DFT results

formula; system; functional; remark; result
sublimation 1/2 Al2(C5H10N)2(Me)4(s) → AlC7H16N(g) (C5H10N has SMILES [NH-]C1CCCC1); molecular crystal, space group P41212, 4 formula units per primitive cell; PBE0-D4//rev-vdW-DF2; the same calculation in rev-vdW-DF2 missed its lab check on differences between like compounds; "static sublimation energy (no vibrations) 181.5 kJ/mol; sublimation enthalpy at 298 K 175.3 kJ/mol"
the reaction SiH2I2* → SiHI2* + H* on Si-terminated C54-TiSi2(111) precovered with 8.8 Br per nm²; 1.36 nm² cell; harmonic transition-state theory on r²SCAN+rVV10//rev-vdW-DF2; "the same calculation in rev-vdW-DF2 missed its lab check on clean surfaces' barriers; the layer has a lower arrangement that the search missed; the barrier may be too high, as the path starts above the reactants' lowest state; the surface itself rearranges; counts from the reactant's rearranged layer; the top may be too high, as its layer is in a higher form than the reactant's; the search may have missed a lower arrangement of the layer; may include a further rebuilding of the surface; the layer is metastable"; log10 of the reaction probability per collision from the gas (300 °C, if the layer doesn't block it) -19.7